First-principles data

product complex of the gas-phase abstraction Ru(dmbd)(CO)3 + O → Ru(CH3C(CH2)C(CH2)CH2)(CO)3 + OH, triplet; dmbd: 2,3-dimethylbutadiene by PW6B95-D3(BJ)//ωB97X-D3(BJ) (remark: not checked against measurements) -> enthalpy change from the free reactants at 298 K -156.7 kJ mol⁻¹
the reactant complex of the gas-phase ligand exchange RhH2Cl + AlH3 → RhH3 + AlH2Cl, singlet by PW6B95-D3(BJ)//ωB97X-D3(BJ) (remark: not checked against measurements) -> enthalpy change from the free reactants at 298 K -212.3 kJ mol⁻¹
pre-reactive complex for gas-phase ligand exchange between Ta(CH3)3Cl2 and Ga(CH3)3 to form Ta(CH3)4Cl and Ga(CH3)2Cl, singlet state by PBE0-D3(BJ)//ωB97X-D3(BJ) (remark: not checked against measurements) -> enthalpy change from the free reactants at 298 K 17.0 kJ mol⁻¹
Rh(OH)Cl2···H2O precursor complex on the gas-phase protolysis pathway to Rh(OH)2Cl + HCl, singlet state by r²SCAN-D4//ωB97X-D3(BJ) (remark: not checked against measurements; a ground state's spin is unsure) -> enthalpy change from the free reactants at 298 K -86.7 kJ mol⁻¹
intermediate of the proton-transfer (protolysis) reaction Ta(OH)3Br2 + H2O → Ta(OH)4Br + HBr in the gas phase, total spin 0, its only reacting bonds being the reactant-side H-O and the product-side Ta-O by PBE0-D3(BJ)//ωB97X-D3(BJ) (remark: not checked against measurements) -> enthalpy change from the free reactants at 298 K -18.3 kJ mol⁻¹
exit-channel complex of the protolysis WH3Br2(g) + H2(g) → WH4Br(g) + HBr(g), in the doublet electronic state by ωB97M-V//ωB97X-D3(BJ) (remark: not checked against measurements; strong spin-orbit coupling is left out) -> enthalpy change from the free reactants at 298 K 106.0 kJ mol⁻¹
product complex of the gas-phase ligand exchange Hf(N(CH3)2)3Cp + Al(CH3)3 → Hf(N(CH3)2)2(CH3)Cp + Al(N(CH3)2)(CH3)2, singlet state by ωB97M-V//ωB97X-D3(BJ) (remark: not checked against measurements) -> enthalpy change from the free reactants at 298 K -139.1 kJ mol⁻¹
product complex of the gas-phase ligand exchange Ir(acac)3 + AlH3 → IrH(acac)2 + AlH2(acac), singlet; acac: acetylacetonate by ωB97M-V//ωB97X-D3(BJ) (remark: not checked against measurements) -> enthalpy change from the free reactants at 298 K -279.6 kJ mol⁻¹
complex of Zr(SiCl3)F3 with SiCl3F resulting from gas-phase silyl group transfer between ZrF4 and Si2Cl6, singlet state by r²SCAN-D4//ωB97X-D3(BJ) (remark: not checked against measurements) -> enthalpy change from the free reactants at 298 K 38.6 kJ mol⁻¹
AlH(CH3)2···CH3CH2OH precursor complex on the gas-phase protolysis pathway to AlH(CH3CH2O)(CH3) + CH4, singlet state by PW6B95-D3(BJ)//ωB97X-D3(BJ) (remark: not checked against measurements) -> enthalpy change from the free reactants at 298 K -84.5 kJ mol⁻¹
reactant complex of the gas-phase abstraction Ni(Me-amd)2 + OH → Ni(CH3NC(CH3)NCH2)(Me-amd) + H2O, doublet; Me-amd: N,N'-dimethylacetamidinate by PW6B95-D3(BJ)//ωB97X-D3(BJ) (remark: not checked against measurements) -> enthalpy change from the free reactants at 298 K -150.8 kJ mol⁻¹
intermediate of the gas-phase ligand exchange Mo((CH3)3CN)2(N(CH3)2)2 + AlH3 → MoH((CH3)3CN)2(N(CH3)2) + AlH2(N(CH3)2), 2S+1 = 1, both reactant-side and product-side bonds present by PW6B95-D3(BJ)//ωB97X-D3(BJ) (remark: not checked against measurements) -> enthalpy change from the free reactants at 298 K -148.0 kJ mol⁻¹
complex of RuCl3I with AlClI2 formed when RuCl4 and AlI3 exchange ligands in the gas phase, singlet state by PBE0-D3(BJ)//ωB97X-D3(BJ) (remark: not checked against measurements; a ground state's spin is unsure; spin-contaminated) -> enthalpy change from the free reactants at 298 K -139.7 kJ mol⁻¹
intermediate species in the vapor-phase oxidative addition Ru(CO)3 + GeH4 → RuH(GeH3)(CO)3, 2S+1 = 1, both reactant-side and product-side bonds present by ωB97M-V//ωB97X-D3(BJ) (ωB97X-V for some structures) (remark: not checked against measurements) -> enthalpy change from the free reactants at 298 K -118.5 kJ mol⁻¹
reactant complex of the gas-phase oxidative addition Ru(PhEt) + PH3 → RuH(PhEt)(PH2), triplet; PhEt: ethylbenzene by PBE0-D3(BJ)//ωB97X-D3(BJ) (ωB97X-V for some structures) (remark: not checked against measurements) -> enthalpy change from the free reactants at 298 K -156.3 kJ mol⁻¹
reactant complex of the gas-phase ligand exchange Ir(Me-amd)(CO)2 + SiH2Cl2 → IrCl(CO)2 + SiH2ClN(C(CH3)(NCH3))(CH3), singlet; Me-amd: N,N'-dimethylacetamidinate by r²SCAN-D4//ωB97X-D3(BJ) (remark: not checked against measurements) -> enthalpy change from the free reactants at 298 K -21.6 kJ mol⁻¹
product complex of the gas-phase protolysis Cu(P(CH3)3)(acac) + HCl → Cu(P(CH3)3)Cl + Hacac, singlet; Hacac: acetylacetone (enol), acac: acetylacetonate by PBE0-D3(BJ)//ωB97X-D3(BJ) (remark: not checked against measurements) -> enthalpy change from the free reactants at 298 K -94.7 kJ mol⁻¹
product complex for the gas-phase abstraction reaction WOF4 + GeH3 → WOF3 + GeH3F, in the doublet electronic state by ωB97M-V//ωB97X-D3(BJ) (remark: not checked against measurements; strong spin-orbit coupling is left out) -> enthalpy change from the free reactants at 298 K -87.5 kJ mol⁻¹
an intermediate of the gas-phase silylation Rh(EtCp)(cod) + SiH4 → Rh(SiH3)(cod) + EtCpH, singlet, whose only reacting bonds are the old Rh-C and the new Rh-Si; EtCpH: 1-ethylcyclopentadiene, cod: 1,5-cyclooctadiene by r²SCAN-D4//ωB97X-D3(BJ) (remark: not checked against measurements) -> enthalpy change from the free reactants at 298 K 13.1 kJ mol⁻¹
reactant complex of the gas-phase protolysis YCp3 + N2H4 → Y(NH2NH)Cp2 + CpH, singlet state by PBE0-D3(BJ)//ωB97X-D3(BJ) (remark: not checked against measurements) -> enthalpy change from the free reactants at 298 K -80.1 kJ mol⁻¹
pre-abstraction complex for IrCl(CO)3 + SiCl3 → Ir(CO)3 + SiCl4 (gas phase), in the doublet electronic state by PBE0-D3(BJ)//ωB97X-D3(BJ) (remark: not checked against measurements; strong spin-orbit coupling is left out) -> enthalpy change from the free reactants at 298 K -160.2 kJ mol⁻¹
complex of W(CH3)2F4 with Al(CH3)2F formed when W(CH3)F5 and Al(CH3)3 exchange ligands in the gas phase, singlet state by PW6B95-D3(BJ)//ωB97X-D3(BJ) (remark: not checked against measurements) -> enthalpy change from the free reactants at 298 K -203.4 kJ mol⁻¹
the product complex of the gas-phase protolysis Ru(C2H5)Cp(CO)2 + PH3 → Ru(C2H5)(PH2)(CO)2 + CpH, singlet by PBE0-D3(BJ)//ωB97X-D3(BJ) (remark: not checked against measurements) -> enthalpy change from the free reactants at 298 K 71.6 kJ mol⁻¹
the product complex of the gas-phase ligand exchange Mo((CH3)3CN)2(N(CH3)2)2 + AlH(CH3)2 → MoH((CH3)3CN)2(N(CH3)2) + Al(N(CH3)2)(CH3)2, singlet by PW6B95-D3(BJ)//ωB97X-D3(BJ) (remark: not checked against measurements) -> enthalpy change from the free reactants at 298 K -209.4 kJ mol⁻¹
the product complex of the gas-phase ligand exchange Ir(EtCp)(CO)2 + Al(CH3)3 → Ir(CH3)(CO)2 + Al(EtCp)(CH3)2, singlet by PW6B95-D3(BJ)//ωB97X-D3(BJ) (remark: not checked against measurements) -> enthalpy change from the free reactants at 298 K -5.1 kJ mol⁻¹
entrance-channel complex for gas-phase formation of Ta(GeH2Cl)Cl4 from TaCl5 and GeH2 by insertion, singlet state by PW6B95-D3(BJ)//ωB97X-D3(BJ) (remark: not checked against measurements) -> enthalpy change from the free reactants at 298 K -113.2 kJ mol⁻¹
encounter complex of Rh(CH2CHCH2)(CO) and HBr en route to the oxidative-addition product RhH(CH2CHCH2)Br(CO) in the gas phase, singlet state by PW6B95-D3(BJ)//ωB97X-D3(BJ) (remark: not checked against measurements) -> enthalpy change from the free reactants at 298 K -60.8 kJ mol⁻¹
intermediate local minimum on the PES of the gas-phase insertion ScBr3 + SiF2 → Sc(SiBrF2)Br2, 2S+1 = 1, both reactant-side and product-side bonds present by r²SCAN-D4//ωB97X-D3(BJ) (remark: not checked against measurements) -> enthalpy change from the free reactants at 298 K -103.5 kJ mol⁻¹
MoO(CH3O)2Cl2···CH3OH precursor complex on the gas-phase protolysis pathway to MoO(CH3O)3Cl + HCl, singlet state by ωB97M-V//ωB97X-D3(BJ) (remark: not checked against measurements) -> enthalpy change from the free reactants at 298 K -50.1 kJ mol⁻¹
the reactant complex of the gas-phase insertion MoCl5 + SiHCl → Mo(SiHCl2)Cl4, doublet by ωB97M-V//ωB97X-D3(BJ) (remark: not checked against measurements) -> enthalpy change from the free reactants at 298 K -124.0 kJ mol⁻¹
complex of TaH4F with SiH3F formed when TaH3F2 and SiH4 exchange ligands in the gas phase, singlet state by r²SCAN-D4//ωB97X-D3(BJ) (remark: not checked against measurements) -> enthalpy change from the free reactants at 298 K 29.1 kJ mol⁻¹
reactant complex of the gas-phase abstraction Mo((CH3)3CN)2Cl2 + H → Mo(CH3C(CH2)(CH3)N)((CH3)3CN)Cl2 + H2, in the doublet electronic state by PBE0-D3(BJ)//ωB97X-D3(BJ) (remark: not checked against measurements) -> enthalpy change from the free reactants at 298 K -2.5 kJ mol⁻¹